DFT results

CHGNet 0.3.0+D3(BJ) (machine-learned potential) gives indium(III) fluoride (InF3) [Pm-3m] (lattice fixed to that of ScF3) a lowest optical-branch frequency at the BZ center (negative for an imaginary mode) of -117.2 cm^-1.
DFT (PBE) predicts that La2ScGaO6 [Fm-3m] (remark: doubtful: it includes the strain energy of another functional's geometry) has a heat of formation of -2.93 eV atom⁻¹.